DFT-HSE06 run on Ca2Cu4Se3S (space group Cm) finished: density = 5.187 g cm⁻³, average nearest-neighbour interatomic distance = 2.527 Å, unit cell dimension a = 15.18 Å, b-axis lattice constant = 4.069 Å, c-axis lattice parameter = 7.053 Å, cell angle beta (conventional cell) = 117.5 °
DFT-r2SCAN run on trigonal Ca1 Ir2 O6 (space group P-31m) finished: density = 7.381 g cm⁻³, average nearest-neighbour interatomic distance = 2.019 Å, unit cell dimension a = 5.256 Å, c-axis lattice parameter = 4.893 Å, average of the 6 shortest interatomic distances from the Ca site = 2.374 Å